Simulation summary

HfTa₂W₃C₆ in P4/mmm, No. 123 by PBEsol => lowest optical phonon at the zone centre (negative if imaginary) 76.81 cm⁻¹
CaCu₄P₂ in R3̄m, No. 166 by r²SCAN => lowest optical phonon at the zone centre (negative if imaginary) 79.09 cm⁻¹
Sc3InAlN5 in Imm2 by PBE0 => lowest optical phonon at the zone centre (negative if imaginary) -134.8 cm⁻¹
LaHCl₂ in R3m, No. 160 by PBEsol+D3 => lowest optical phonon at the zone centre (negative if imaginary) 158.9 cm⁻¹
Cu₂ZnGeTe₄ in I4̄2m, No. 121, +1.5% uniaxial strain along [100] by SG4 => lowest optical phonon at the zone centre (negative if imaginary) 46.76 cm⁻¹
Zr₄AlGe in I422, No. 97 by PBEsol => lowest optical phonon at the zone centre (negative if imaginary) 103.7 cm⁻¹
NiAgBi₄ in P4/mmm, No. 123 by MACE-MPA-0 (machine-learned potential) => lowest optical phonon at the zone centre (negative if imaginary) 39.17 cm⁻¹
Zr2InN in P63/mmc, +2% biaxial strain in the (11-20) plane by PBEsol => lowest optical phonon at the zone centre (negative if imaginary) 61.15 cm⁻¹
NiCo₂Si₃ in P4/mmm, No. 123 by PET-OMAD-S (machine-learned potential) => lowest optical phonon at the zone centre (negative if imaginary) 103.1 cm⁻¹
Ba₂LaTaO₆ in C2/m, No. 12, at 2.5 GPa by PBEsol => lowest optical phonon at the zone centre (negative if imaginary) 68.60 cm⁻¹
Ag₄TiTe₄ in I4̄2m, No. 121 by PET-OMAD-S+D3(BJ) (machine-learned potential) => lowest optical phonon at the zone centre (negative if imaginary) 19.43 cm⁻¹
Hg₂SnGeP₄ in I4̄, No. 82 by PBEsol => lowest optical phonon at the zone centre (negative if imaginary) 37.78 cm⁻¹